Simulation summary

DFT-HSE06 predicts that Rb2ThO3 (space group C2/m, #12) has a computed minimum direct band gap of 4.88 eV.
DFT-PBEsol gives SrAu2 (space group Imma, #74) a λep⟨(ħω)²⟩ of 21 meV² and a logarithmically averaged phonon energy ħω_log of 7.4 meV.
optB86b-vdW gives GeBrCl (space group Pc, #7) a ρ_calc of 3.72 g/cm³ and a decomposition energy (negative if stable) of 29 meV/atom.
DFT-r2SCAN predicts that K2BiScTe4 (space group P2/m, #10) has an electronic dielectric constant of 8.38, a wavenumber of the softest optical phonon of 43 1/cm, a highest zone-centre vibrational frequency including the LO shift of 218 1/cm, a maximum principal refractive index n_max of 3.18 and a maximum principal value of the scandium Born effective charge tensor of 4.96 e.
DFT-r2SCAN gives ThIrGe (space group Pnma, #62) a ρ_calc of 13.38 g/cm³, a decomposition energy (negative if stable) of 7 meV/atom, a cohesion energy of 6.61 eV per atom and a Fermi-level density of states of 0.93 per eV per atom.
r²SCAN+rVV10 predicts that MgCd2Sb2 (space group P-3m1, #164) has a ΔHf of -0.19 eV per atom.
r²SCAN+rVV10 gives Tl2Se4Cl (space group C2, #5) an average volume per atom of 30.1 Å³ per atom.
DFT-r2SCAN gives SrCaNb2O6 (space group Pmc21) a ΔHf of -3.06 eV per atom.
DFT-HSE06 gives Ra2LuBiO6 (space group Fm-3m, #225) a computed band-gap energy of 3.34 eV.
DFT-r2SCAN predicts that LaZnPO (space group P3m1, #156) (temperature: 300, grain: 20) has a κL along the highest-κ direction at 300 K (r2SCAN, BTE) of 6.61 W m⁻¹ K⁻¹, a r2SCAN-BTE orientationally averaged lattice thermal conductivity at 300 K in the isotopically pure limit of 6.15 W m⁻¹ K⁻¹, a 4ph scattering rate Γ_4ph normalised by the total rate for heat-carrying modes at 300 K (BTE with r2SCAN force constants) of 8 % and a phonon mean-free-path at a normalised accumulated thermal conductivity of 0.5 at 300 K (Peierls–Boltzmann equation, r²SCAN) of 53.4 nm.
DFT-r2SCAN gives RhPd2H2 (space group I4/mmm, #139) a maximum on-site magnetic moment of 0.67 Bohr magnetons, a μ_0M_s of 0.28 T, an abs(P(EF)) of 48 % and an E(lowest non-FM order) − E(FM) of 18 meV per magnetic atom.
DFT-PBEsol predicts that Li2Zr2P3 (space group R-3m, #166) has a logarithmically averaged phonon energy ħω_log of 20.7 meV, a clean-limit London penetration depth of 66 nm, a ξ_clean of 2421 nm and a λep⟨(ħω)²⟩ of 241 meV².
DFT-HSE06 predicts that Cs3Ca2I7 (space group I4/mmm, #139) has a computed minimum direct band gap of 4.98 eV and a computed band gap including spin-orbit coupling of 4.54 eV.
r²SCAN+U gives Li6CoCrO4F4 (space group P2/m, #10) a maximum on-site magnetic moment of 2.39 Bohr magnetons, a μ_0M_s of 0.00 T and an E(lowest non-FM order) − E(FM) of -35 meV per magnetic atom.
r²SCAN+rVV10 predicts that Ti3AuN (space group Pm-3m, #221) has a magnetic moment per atom of 0.23 μ_B/atom.
PBEsol, quasi-harmonic to first order predicts that B2 NdZn has a mean linear thermal expansivity at 300 K calculated with the PBEsol functional of 13.3 10⁻⁶/K, a DFT-PBEsol average linear TEC in the range 300–1000 K of 13.8 10⁻⁶/K and a GGA-PBEsol mean Grüneisen coefficient at 300 K of 1.32.
DFT-HSE06 gives Hg2SnF6 (space group P-1, #2) a computed band-gap energy of 3.41 eV.
DFT-r2SCAN gives LiP3S2 (space group P21/m) a ΔHf of -0.29 eV per atom.
GW (G0W0@r²SCAN) predicts that Pt3P2S8 (space group P-3m1) has a computed band-gap energy of 3.09 eV.
isotropic Eliashberg theory in r²SCAN predicts that NaCaPdH6 (space group F-43m) has a r2SCAN superconducting transition temperature from isotropic Eliashberg theory of 6.2 K.
DFT-r2SCAN predicts that palladium hydride (space group P6_3mc, #186) has a ΔHf of -0.06 eV per atom.
Boltzmann equation in r²SCAN+rVV10 gives YOBr (space group P4/nmm) (temperature: 300) an average lattice thermal conductivity at 300 K from the Boltzmann transport equation with r2SCAN of 5.92 W m⁻¹ K⁻¹, a r2SCAN BTE phonon thermal conductivity κph in the direction of poorest heat conduction at 300 K of 1.11 W m⁻¹ K⁻¹, a κ_lat anisotropy (most conductive over least conductive direction) at T = 300 K in r2SCAN with a dispersion correction of 7.5, a mean fractional phonon linewidth ⟨Γ/ω⟩ at T = 300 K from vdW-corrected r²SCAN of 1.7 % and a ratio of coherence conductivity κc to total lattice thermal conductivity κL at 300 K (BTE with the r2SCAN functional) of 2 %.
r²SCAN+rVV10 gives BaPtBr6 (space group F-43m) a me* of 0.42 m_0.
r²SCAN+rVV10 with independent particles and HSE06's gap gives TaNbTe2I2 (space group Cm, #8) (gap: HSE06, wavelength: 1064, thickness: 500) a spread of the absorption onset energy E_onset between polarisations of 0.00 eV and an independent-particle electronic dielectric constant of 12.29.